ClSSc (space group Pmmn), Sn<sub>Sc</sub> center, substituted fraction x = 1/8 by MS-B86bl (remark: doubtful: it includes the strain energy of another functional's geometry) => ΔE<sub>sub</sub> 5.0 eV